We ran HSE06 hybrid DFT on a neutral Se vacancy (5-fold site) in K2Se5 (space group C2/m) (28-atom cell, K-rich) (remark: doubtful: it includes the strain energy of another functional's geometry) and found that its defect formation energy is -0.54 eV.

When TiHfGe (space group No. 189) is calculated with HSE06 hybrid DFT, the density of states N(E) averaged over approximately EF ± 0.2 eV is 0.365 states/eV per atom.

When Ge at the Al position (Ge(Al)) in AlAg (space group No. 227) (site fraction 1/16) is calculated with rMS-RPBEl, the density of states N(E) averaged over approximately EF ± 0.4 eV is 0.335 states/eV per atom.

We ran r2SCAN meta-GGA on a neutral Al vacancy defect (Vac(Al)) (next to 4 P) in ordered AlP₀.₇₅As₀.₂₅ (space group No. 25) (vs. pure elements, 32 atoms/cell) and found that its defect formation energy is 5.45 eV.

When Mo substituting for Ti (site 1 of 7) in Ti13Nb3 (space group Amm2) (1 in 26) is calculated with r²SCAN+SOC, the density of states N(E) averaged over approximately EF ± 0.4 eV is 1.377 states/eV per atom.

When As at the Te position (As(Te)) in Cd₂Mg₂Se₃Te (space group No. 160) (site fraction 1/4) is calculated with r²SCAN+D4 (remark: doubtful: the moment doesn't fit the electron count, so bands are partly filled on this k-mesh), the net magnetic moment of the simulation cell (spin only) is 0.556 Bohr magnetons and the maximum local spin moment is 0.172 Bohr magnetons.

We ran TASK on the (010) surface of Mg3Ga2Al (space group Ibam) (14.2 Å film) (remark: doubtful) and found that its density of states N(E) averaged over approximately EF ± 0.2 eV is 0.213 states/eV per atom.

We ran PET-OMat-S (machine-learned potential) on a neutral Cu vacancy defect (Vac(Cu)) in InCu₄Ca (space group No. 216) (vs. pure elements, 24 atoms/cell) and found that its defect formation energy is 0.94 eV.

We ran GGA-PBEsol on Cd substituting for Ag in YRhAuAg (space group Pmmm) (1 in 8) and found that its substitutional energy is 0.33 eV.

When Y4AsSe3 (space group Cmmm) is calculated with r2SCAN meta-GGA, the unit cell dimension a is 8.184 angstrom, the unit-cell edge length b is 11.56 angstrom and the lattice constant c is 4.085 angstrom.

We ran PET-MAD-S 1.6 (machine-learned potential) on the (110) surface of Ca3Mg2Al (space group P4/mmm) (8.1 Å film) and found that its E_surf is 0.68 J m⁻².

When Hf₂N (space group No. 58) is calculated with r²SCAN+SOC, the density of states N(E) averaged over approximately EF ± 0.4 eV is 0.420 states/eV per atom.

We ran GGA-PBEsol on the (100) surface of HfTi2Ga2 (space group P4/mbm) (7.2 Å film) and found that its E_surf is 2.25 J m⁻².

When the (10-11) surface of Au4InGa2 (space group R-3m) (7.3 Å film) is calculated with GGA-PBEsol, the E_vac − EF is 4.70 eV.

When the (11-20) surface plane of InTi₄C₂P (space group No. 187) (6.2-Å-thick slab) is calculated with DFT-LDA, the E_vac − EF is 3.94 eV.

When a thin (10-10)-oriented layer of In₃Cu₂RhMg₃ (~13 Å thick, indexed on the ordered crystal's axes, outermost In replaced by Ga) is calculated with GGA-PBEsol, the nearest-neighbor distance averaged over all atoms is 2.627 angstrom, the geometric thickness (center to center of the outermost atoms) is 10.91 angstrom and the distance from a substituted site to the nearest host atom in the film is 2.475 angstrom.

When the (010) surface of Zr2TiRuN4 (space group P21/m) (8.0 Å film) is calculated with GGA-PBEsol, the E_surf is 2.56 J m⁻².

When the (110) surface plane of AlGaInSb₃ (space group No. 38) (8.2-Å-thick slab) is calculated with GGA-PBEsol, the nearest-neighbor distance averaged over all atoms is 2.749 angstrom, the film thickness measured between the outermost atomic centers is 8.277 angstrom and the shortest interatomic contact is 2.628 angstrom.

We ran HSE06 hybrid DFT on the (11-20) surface plane of Ni₂Pt₂CoSi₄ (space group No. 156) (3.9-Å-thick slab) (remark: doubtful: it includes the strain energy of another functional's geometry) and found that its E_surf is 1.49 J m⁻².

We ran r2SCAN meta-GGA on TaMgGe (space group No. 129) and found that its calculated band-gap energy is 0.00 eV.

We ran GGA-PBEsol on Sn₄NiPd (space group No. 14) and found that its density of states N(E) averaged over approximately EF ± 0.4 eV is 0.362 states/eV per atom.

We ran HISS on a neutral Cu vacancy defect (Vac(Cu)) (site 1 of 3) in Al₂Cu₃Ti₅ (space group No. 156) (simulation box of 40 atoms) and found that its density of states N(E) averaged over approximately EF ± 0.4 eV is 0.499 states/eV per atom.

We ran r2SCAN meta-GGA on a neutral Pd vacancy defect (Vac(Pd)) (site 1 of 5) in SnPd₁₄Ti (space group No. 123) (vs. pure elements, 32 atoms/cell) and found that its defect formation energy is 1.49 eV.

We ran HSE06 hybrid DFT on Se at the P position (Se(P)) (6-fold site) in Mo₂P₃ (space group No. 187) (site fraction 1/21) and found that its density of states N(E) averaged over approximately EF ± 0.4 eV is 0.219 states/eV per atom.